According to transition-state theory on optB88-vdW//r²SCAN+rVV10 (no better than guessing on published processes), the initial uptake of MoO2Cl2 with no inhibitor on bare CoSi2(111), ending in a Si-Co-Si trilayer versus amorphous HfO2 with 6.7 OH per nm² (precursor at 10 Pa) (remark: r2SCAN+rVV10 missed its lab check on sticking probabilities; first steps on ideal surfaces, not a film's selectivity; one patch of a glass that a learned potential made; this approach missed its lab check on selectivity; uptake on CoSi2(111) may be too high) has a base-10 logarithm of the CoSi$_2$(111)-to-HfO$_2$ uptake rate ratio at 250 °C of 0.0 and a base-10 logarithm of the CoSi$_2$(111)-to-HfO$_2$ uptake rate ratio at 400 °C of 0.0.